Computed values

Calculations on hexagonal TbPdSb (P6$_{3}$/mmc, #194) with r2SCAN yield a σ$_{abs}$/V for a small spherical nanoparticle in water at λ = 400–700 nm of 16 μm²/μm³ and a σ$_{abs}$/V for a small spherical nanoparticle in water at λ = 700–1350 nm of 3.3 μm²/μm³.

With r2SCAN, we obtain for Pd2TbSi (Pnma, no. 62) (remark: 4f levels left out) a calculated energy gap of 0.00 eV.

Calculations on hexagonal Ti$_{2}$AlB$_{6}$ (P6/mmm, #191) with r2SCAN yield a volume per atom of 8.4 Å3/atom.

With r2SCAN, we obtain for hexagonal Pt$_{2}$HfGa (P6$_{3}$/mmc, #194) a platinum 5d occupation number per atom of 8.9, a centre of gravity of the occupied Pt 5d states with respect to the Fermi energy of -3.93 eV, a hafnium 5d occupation number per atom of 2.8, a centre of gravity of the occupied Hf 5d states with respect to the Fermi energy of -3.03 eV, a gallium 4s occupation number per atom of 1.2 and a centre of gravity of the occupied Ga 4s states with respect to the Fermi energy of -7.33 eV.

With r2SCAN, we obtain for tetragonal Mg$_{2}$ZrPt$_{5}$ (I4/mmm, #139) a CIELAB lightness of 80, a CIELAB a* (+ red, − green) of 0.00, a CIELAB b* of -5 and a CIE 1976 a,b chroma of 5.

Calculations on monoclinic Y$_{2}$Cr$_{2}$C$_{3}$ (C2/m, #12) with r2SCAN yield an average Bader volume of Y of 14.7 Å3, an average Bader volume of Cr of 11.7 Å3 and an average Bader volume of C of 14.3 Å3.

With r2SCAN+rVV10, we obtain for monoclinic C$_{12}$H$_{10}$CrO$_{3}$S (P2$_{1}$, #4) a H–C nearest-neighbor distance of 1.08 Å, a C–O nearest-neighbor distance of 1.16 Å, a C–C nearest-neighbor distance of 1.40 Å, a Cr–C nearest-neighbor distance of 1.81 Å and a C–S nearest-neighbor distance of 1.83 Å.

With r2SCAN+U, we obtain for tetragonal MnInWO$_{6}$ (P4$_{2}$nm, #102) an abs(m$_{spin}$) on Mn (SOC) of 3.40 μB and a total spin magnetic moment with spin-orbit coupling of 4.00 μB per formula unit.